Calculated properties

tetragonal Ni₃Pt₄Cr [No. 139] / PBEsol / volume: 13.0 Å³/atom
tetragonal CoCeGeH [No. 129], -2.4% biaxial strain in the (110) plane, other dimensions held / CHGNet 0.3.0 (machine-learned potential) (remark: doubtful: it relaxed to a cell whose proportions differ from the given one's by over 8%) / energy difference ΔE with respect to the unstrained lattice: 11.10 meV per atom / direction-averaged in-plane stress σip (positive for tension): -5.514 GPa
cubic CuTi₃ [No. 221] / WC / theoretical band-gap energy: 0.00 eV
trigonal Co₃Os₂Ge [No. 164] / LDA (remark: doubtful: it includes the strain energy of another functional's geometry) / formation energy from the elements: 0.15 eV atom⁻¹
monoclinic GaIrCa₂O₆ [No. 12], +0.75% biaxial strain in the (010) plane / r2SCAN / volume: 11.5 Å³/atom
Ga5P3As2 [C2], +1.12% shear strain between [010] and [001] / GLLB-SC / theoretical minimum vertical band gap: 2.006 eV [measured: GaP0.6As0.4 (alloy, F-43m): smallest direct gap = 2.16 eV (polycrystal, 1e+17 carriers per cm³, 300 K, electroreflectance)]
rhombohedral Ga₇N₅P₂ [No. 160] / PET-OMat-S (machine-learned potential) / minimum optical phonon frequency ω_min at the Γ point (imaginary modes negative): 50.08 cm⁻¹
tetragonal Cr₂W₃ [No. 123] / r2SCAN / formation energy from the elements: 0.15 eV atom⁻¹
KNbS3 [Amm2], -1.2% uniaxial strain along [001] / r2SCAN (remark: doubtful: it relaxed to a cell whose proportions differ from the given one's by over 8%) / theoretical band-gap energy: 0.79 eV
Y4BSeS2 [P2/m] / HISS (remark: doubtful: it includes the strain energy of another functional's geometry) / energy relative to the Cmmm ordering: 46.64 meV per atom
monoclinic C₆H₆IP [No. 11], at 2 GPa / r2SCAN+D3(BJ)-ATM / theoretical band-gap energy: 2.47 eV
Na6AsPS8 [Pm], +1% uniaxial strain along [001] / vdW-DF-cx (remark: doubtful) / directionally averaged hole effective mass (harmonic mean): 4.716 mₑ